Compound & System & Theory & Remark & Segregation energy at the preferred site with respect to the substitutional position in bulk Mo (negative = exothermic) [eV] \\
\hline
tungsten at the Σ7 (321)[$\bar{1}$11] symmetric tilt grain boundary in body-centered cubic molybdenum & A = 0.93 nm² per solute & r2SCAN & this method missed its lab check & 0.03 \\